DFT results

Au at the Ni position (AuNi) (site 3 of 3) in Co3Ni5 [No. 65] (1 in every 20 substituted) was studied in SOGGA, where its density of electronic states g(E) within roughly 0.4 eV on either side of the Fermi level equals 1.258 states/eV per atom, its electron spin polarization in an energy window around E_F equals -71.68 %, its net spin magnetization integrated over the cell equals 32.58 Bohr magnetons and its highest spin moment of any atom equals 1.701 Bohr magnetons.
A neutral Zn vacancy in La2Rh3ZnSi4 [P-4m2] (40-atom cell) was studied in DFT-PBEsol, where its density of electronic states g(E) within roughly 0.4 eV on either side of the Fermi level equals 0.639 states/eV per atom.
Sc5Ga2Sn [No. 69] was studied in DFT (r2SCAN), where its density of electronic states g(E) within roughly 0.4 eV on either side of the Fermi level equals 0.941 states/eV per atom.
Fe3Co3Ni2 [No. 69] was studied in DFT-PBEsol (remark: doubtful), where its density of electronic states g(E) within roughly 0.4 eV on either side of the Fermi level equals 1.093 states/eV per atom and its electron spin polarization in an energy window around E_F equals -26.80 %.